Simulation summary

Task: estimate the r2SCAN+rVV10 result for K3CrPu3S8 (space group R-3m).
Answer: band center ε_5f − E_F of occupied Pu states -1.30 eV, occupation n_3p per S atom 4.7 and band center ε_3p − E_F of occupied S states -2.98 eV

Q: What does r2SCAN meta-GGA give for LuTa3O9 (space group Pnma)?
A: The computed lowest direct bandgap is 3.23 eV and the computed band gap including spin-orbit coupling is 3.20 eV.

Q: What does r2SCAN meta-GGA give for Lu4Al2O9 (space group P21/c)?
A: The occupation n_2p per O atom is 5.0 and the band center ε_2p − E_VBM of occupied O states is -2.02 eV.

Task: estimate the r2SCAN meta-GGA result for Gd3AmZr4O14 (space group R-3m).
Answer: magnitude of the Gd spin magnetic moment with spin-orbit coupling 6.82 μ_B, magnitude of the Am spin magnetic moment with spin-orbit coupling 5.24 μ_B and net spin magnetisation including spin-orbit coupling 15.07 μB per formula unit

Q: What does r2SCAN meta-GGA give for CaCuSn2 (space group Immm)?
A: The V/N is 23.6 A^3/atom.

Task: estimate the r2SCAN meta-GGA result for RhSn4 (space group I41/acd).
Answer: 400–700 nm absorption cross section per volume of a sphere in water in the small-particle limit 10 μm²/μm³ and 700–1350 nm absorption cross section per volume of a sphere in water in the small-particle limit 3.8 μm²/μm³

Q: What does r2SCAN+rVV10 shifted to the HSE06 gap give for OsC6N4H8Cl4 (space group P-1)?
A: The computed offset of the absorption onset above the band gap is 0.08 eV, the threshold energy for direct absorption of 10 per micrometer is 2.44 eV, the direct optical absorption coefficient α at λ = 589 nm is 0.00 per μm and the theoretical maximum power conversion efficiency of a 0.5 μm thick solar cell from direct absorption is 14.1 %.

Q: What does r2SCAN meta-GGA give for La2Pd3ZnGe4 (space group P-4m2)?
A: The colour parameter L* is 75, the a* coordinate in CIELAB color space is -2, the color parameter b* is 3 and the CIELAB chroma is 3.

Q: What does r2SCAN+rVV10 give for Ba3Au4Bi2 (space group C2/m)?
A: The optical dielectric constant (real part, 633 nm) is 8.2 and the imaginary permittivity ε″ at 633 nm is 16.

Q: What does r2SCAN meta-GGA give for Mg2Pt4Cu3 (space group C2/m)?
A: The plasma frequency is 5.22 eV, the rms band velocity at the Fermi level is 6.96 ×10⁵ m/s, the ρλ is 13.4 ×10⁻¹⁶ Ω m², the minimum plasma energy ħω_p is 4.91 eV, the largest principal plasma frequency is 5.74 eV and the resistivity–mean free path product along the best axis is 11.6 ×10⁻¹⁶ Ω m².

Task: estimate the r2SCAN meta-GGA result for YRhZn (space group Pnma).
Answer: bandwidth of hyperbolic dispersion 0.00 eV and mean imaginary dielectric constant ε₂ due to interband transitions at wavelengths of 800 to 2500 nm 36

Task: estimate the r2SCAN+rVV10 result for C5H6OS2 (space group P21/c).
Answer: E_above_hull 149 meV/atom, atomisation energy per atom 4.57 eV/atom and crystallographic density D_x 1.60 g/cm3